DFT results

Formula; Space group; Theory; Near-Fermi-level density of states (DOS, window half-width ≈ 0.2 eV) [states/eV per atom]; Fermi-surface average of v_F [10⁵ m/s]; Spin polarisation of the electronic states near the Fermi level [%]; G_H [GPa]; E_Hill [GPa]; Elastic modulus C11 [GPa]
trigonal PdNi; P3̄m1; DFT (PBEsol); 1.962; 2.054; -74.11; 59.28; 162.3; 299.3